First-principles data

crystal & system & functional & remark & result \\
\hline
amorphous SiO2 with 4.1 OH/nm² & MoOF4 adsorbed on a full inhibitor layer of acetic acid (bound by AcOH + OH* → C2H3O2* + H2O; 3.4 per nm²), cell footprint 1.45 nm², gas pressure set to 10 Pa & transition-state theory on optB88-vdW//r²SCAN+rVV10 & not checked against measurements; one patch of a glass that a learned potential made; the slab has a lower form; with estimated vibrations & log10 of the fractional coverage of physisorbed or chemisorbed intact molecules in equilibrium with the gas at 400 °C, not counting reactions -5.7 \\
HfF4(100) with one added HfF4 unit & reaction HfH* + 3 F* → HfHF3(g) at the added Hf atom (originally bonded to 6 F), 1.52 nm² cell & HSE06-D3(BJ)//r²SCAN+rVV10 & not checked against measurements & E_des of the etch product 1.77 eV \\
aqueous conversion of [Pb(NH3)2(OH)(H2O)]⁺ (distorted seesaw, singlet) to [Pb(NH3)2(OH)]⁺ (trigonal pyramidal, singlet) & balanced with H2O(l) & LC-ωPBE-D3(BJ)/SMD//B3LYP-D4 with no outer waters & not checked against measurements & standard Gibbs energy change (ΔG°, 25 °C) -8.5 kJ/mol \\
reaction Ru(C2H5)Cp(CO)2(g) + 7 (CH3)2NNH2(g) → Ru(s) + 7 CH3NCH2(g) + 7 HCN(g) + 2 CO(g) + 12 H2(g) & - & ωB97M(2) with measured sublimation enthalpies & the same calculation in ωB97M-V missed its lab check & ΔH_r at 298 K 10.50 eV \\